When a (110)-oriented LaPt surface in No. 225 (16.8 Å thin film) is calculated with r²SCAN+SOC, the surface energy is 1.1 J/m2.
We ran HSE12s+SOC on a (010)-oriented YTaN₂ surface in No. 62 (4.8 Å thin film) and found that its work function is 3.4 eV.
When neutral v_{Ga} (site 2 of 2) in InGa₃Al₂N₆ in No. 3 (24-atom simulation cell) is calculated with r²SCAN, the mean outward shift of the defect site's first shell of neighbours is 0.235 Å and the largest shift of a host atom is 0.261 Å.
We ran LDA on CaMgAu₅ in No. 119 (remark: doubtful: it includes the strain energy of another functional's geometry) and found that its formation energy is -0.5 eV/atom.
We ran GGA-PBEsol on TiPt₂ in No. 71 and found that its volume is 15 Å³/atom.
When Br_{I} (site 2 of 4) in RaI₄ in No. 2 (sublattice concentration 1/24) is calculated with HSE, the computed widest gap near the Fermi level is 2.369 eV and the computed gap between filled and empty levels is 2.369 eV.
We ran GGA-PBEsol on the (11-20) surface of SrTiSn3 in P63/mmc (10.4 Å film) and found that its work function is 4.1 eV.
We ran r²SCAN on As_{O} (site 3 of 3) in SnTaO₃ in No. 5 (dopant: As, 5.56%) and found that its lattice constant a is 5.475 Å, its lattice constant b is 9.377 Å, its lattice constant c is 7.083 Å, its mean distance from the doped site to its 2 nearest neighbours is 2.744 Å and its change in volume per atom is 6.944 %.
We ran DD-r²SCANH on Sr3Al2As4 in C2/c and found that its computed widest gap near the Fermi level is 2.092 eV and its computed gap between filled and empty levels is 2.092 eV.
We ran SevenNet-0 (machine-learned potential) on La₈Ag₂Al in No. 12 and found that its volume is 32 Å³/atom.
When neutral S_{Hg} (site 2 of 2) in CdHg₃S₂Te₂ in No. 38 (32-atom cell, μ_i = μ_i(pure element)) is calculated with LDA (remark: doubtful: it includes the strain energy of another functional's geometry), the formation energy is 1.7 eV.
We ran SevenNet-0 (machine-learned potential) on Rb₂RuCl₅Br in No. 107 and found that its bulk modulus is 10 GPa.
When a sheet of NbW2S3Te3 in Cm (3 layers) is calculated with HSE, the density of states within about 0.2 eV of the Fermi level is 0.291 states/eV per atom.
We ran HSE on the (11-20) surface of SrMgPd4Sn2 in R-3m (9.0 Å film) (remark: doubtful) and found that its density of states within about 0.2 eV of the Fermi level is 0.341 states/eV per atom.
When a (100) surface slab of Sc₅SiSe₄ (parent-cubic {310} orientation, thickness of about 9 Å, with replacement of the outermost selenium by tellurium) is calculated with HSE12s, the density of states within about 0.2 eV of the Fermi level is 0.386 states/eV per atom.
When ScRh₂Si in No. 139 is calculated with HSE, the computed band gap is 0.0 eV.
When Sb₆S₄Te₅ in No. 8 is calculated with PET-MAD-S 1.6+D3(BJ) (machine-learned potential), the shear modulus (Hill average) is 14.32 GPa, the Young's modulus (Hill average) is 36.64 GPa and the Poisson's ratio (Hill average) is 0.279.
When a neutral Ag interstitial in Au3Ag2 in I4/mmm (25-atom cell) is calculated with r²SCAN, the density of states within about 0.4 eV of the Fermi level is 0.239 states/eV per atom.
When a neutral H interstitial in TiTaW2 in P4mm (32-atom cell) is calculated with r²SCAN, the largest shift of a host atom is 0.056 Å.
When neutral Si_{Te} (site 2 of 2) in Sc₈SiAs₃Te₄ in No. 166 (32-atom simulation cell) is calculated with GGA-PBEsol, the density of states within about 0.4 eV of the Fermi level is 0.329 states/eV per atom.
When Mg₅S₃Se₂ in No. 71 is calculated with GGA-PBEsol, the hole mass (harmonic mean over directions) is 0.566 m_e.
When a (001)-oriented Pb₄SSe₃ surface in No. 11 (12.1 Å thin film) is calculated with WC (remark: doubtful: it includes the strain energy of another functional's geometry), the surface energy is 0.3 J/m2.
When FePt3Cu2 in Cmmm is calculated with PET-OMat-S (machine-learned potential), the lowest optical phonon at the zone centre (negative if imaginary) is 74.58 cm⁻¹.
We ran HSE on neutral v_{Lu} in Li₃LuBr₆ in No. 5 (50-atom cell, μ_i = μ_i(pure element)) (remark: doubtful: it includes the strain energy of another functional's geometry) and found that its formation energy is 11.2 eV.